Calculated properties

[GGA-PBEsol] triclinic CuHg2InTeS3 in P1: lowest optical phonon at the zone centre (negative if imaginary) = 31.07 cm⁻¹